Relaxed structures from a DFT study of the reaction Ru(dmpd)2* → Ru(dmpd)* + dmpd* on Ru(10-15) precovered with 5.9 O per nm²

They can include metastable forms and reference structures, such as a clean host or a free molecule. Learned potentials proposed many of the starting structures, and made any amorphous part.

A slab (O10Ru100), relaxed in rev-vdW-DF2 with the first 50 atoms held:
110
Lattice="14.2115 0 0 -6.4626 11.9131 0 0 0 27.5" pbc="T T F"
Ru 7.378 0.919 6
Ru 6.086 3.301 6
Ru 4.793 5.684 6
Ru 3.501 8.067 6
Ru 2.208 10.449 6
Ru 0.273 0.148 6.134
Ru -1.02 2.53 6.134
Ru -2.312 4.913 6.134
Ru -3.605 7.296 6.134
Ru -4.897 9.678 6.134
Ru 4.793 1.058 6.803
Ru 3.501 3.441 6.803
Ru 2.208 5.824 6.803
Ru 0.916 8.206 6.803
Ru -0.377 10.589 6.803
Ru 11.899 0.287 6.937
Ru 10.607 2.67 6.937
Ru 9.314 5.053 6.937
Ru 8.022 7.435 6.937
Ru 6.729 9.818 6.937
Ru 2.208 1.198 7.607
Ru 0.916 3.581 7.607
Ru -0.377 5.963 7.607
Ru -1.669 8.346 7.607
Ru -2.962 10.729 7.607
Ru 9.314 0.427 7.741
Ru 8.022 2.81 7.741
Ru 6.729 5.192 7.741
Ru 5.437 7.575 7.741
Ru 4.144 9.957 7.741
Ru -0.377 1.338 8.41
Ru -1.669 3.72 8.41
Ru -2.962 6.103 8.41
Ru -4.254 8.485 8.41
Ru -5.547 10.868 8.41
Ru 6.729 0.567 8.544
Ru 5.437 2.949 8.544
Ru 4.144 5.332 8.544
Ru 2.852 7.714 8.544
Ru 1.559 10.097 8.544
Ru 11.25 1.477 9.214
Ru 9.957 3.86 9.214
Ru 8.665 6.242 9.214
Ru 7.372 8.625 9.214
Ru 6.08 11.008 9.214
Ru 4.144 0.706 9.348
Ru 2.852 3.089 9.348
Ru 1.559 5.471 9.348
Ru 0.267 7.854 9.348
Ru -1.026 10.237 9.348
Ru 8.672 1.614 9.999
Ru 7.394 4.002 10.03
Ru 6.079 6.39 10.002
Ru 4.808 8.788 10.028
Ru 3.496 11.16 10.001
Ru 1.58 0.846 10.143
Ru 0.278 3.24 10.141
Ru -1.011 5.597 10.123
Ru -2.323 7.998 10.11
Ru -3.6 10.368 10.162
Ru 6.088 1.741 10.809
Ru 4.765 4.135 10.824
Ru 3.495 6.54 10.792
Ru 2.198 8.882 10.8
Ru 0.892 11.293 10.818
Ru 13.174 0.986 10.919
Ru 11.908 3.371 10.918
Ru 10.582 5.722 10.93
Ru 9.283 8.112 10.922
Ru 8.006 10.523 10.915
Ru 3.46 1.885 11.621
Ru 2.18 4.254 11.618
Ru -0.368 9.049 11.617
Ru 7.971 5.861 11.739
Ru 0.93 6.642 11.66
Ru 6.698 8.257 11.748
Ru -1.693 11.433 11.675
Ru 10.636 1.123 11.803
Ru 9.293 3.559 11.76
Ru 5.421 10.662 11.775
Ru -1.682 6.748 12.346
Ru 0.975 2.066 12.385
Ru -0.319 4.487 12.367
Ru -2.993 9.155 12.423
Ru 2.84 10.735 12.438
Ru -4.176 11.595 12.369
Ru 7.926 1.225 12.54
Ru 6.662 3.69 12.461
Ru 5.437 6.015 12.454
Ru 4.097 8.39 12.487
Ru 11.267 4.662 13.125
Ru 9.92 6.778 13.147
Ru 8.618 9.313 13.118
O 9.531 2.159 13.193
Ru 12.587 2.183 13.203
Ru 7.386 11.678 13.192
Ru 5.511 1.381 13.308
Ru 2.885 6.258 13.297
O -1.332 8.438 13.278
Ru 1.69 8.533 13.304
Ru 0.317 11.052 13.311
O 11.882 0.255 13.446
Ru 4.174 3.811 13.376
O -1.302 3.954 14.01
O -5.153 11.065 14.008
O 0.106 1.573 14.098
O -4.035 8.486 14.055
O 0.914 9.744 14.539
O 4.747 2.421 14.619
O 3.315 5.044 14.611
